{"formula": "bare Si(100), with buckled dimers (p(2×2))", "case": "one impact of a neutral 25 eV Kr atom, incident along the normal, aimed at a point 0.1 Å from the highest Si atom, on a line that passes 0.10 Å from Si at the top and 1.82 Å from Si 1.4 Å below the top, slab at 0 K, at the moment of the greatest force on the projectile", "xc": "r2SCAN+rVV10 on r2SCAN geometries", "remark": "not checked against measurements; one trajectory, not a mean", "potential energy (relative to the slab at rest and the projectile far away) [eV]": 5.80}